Simulation summary

With r2SCAN+rVV10, we obtain for 1L-GeS in the SnS-type phase (at +2% strain along the zigzag axis with the other axis held, uniform polarization reversal at fixed lattice, s is the path length over all atoms) (remark: not checked against measurements) an E(s = 0.21 Å) − E(s = 0) of 101.6 meV per 4-atom cell, an E(s = 0.43 Å) − E(s = 0) of 359.2 meV per 4-atom cell, an E(s = 0.71 Å) − E(s = 0) of 568.8 meV per 4-atom cell, an E(s = 1.18 Å) − E(s = 0) of 275.4 meV per 4-atom cell and an E(s = 1.52 Å) − E(s = 0) of 239.8 meV per 4-atom cell.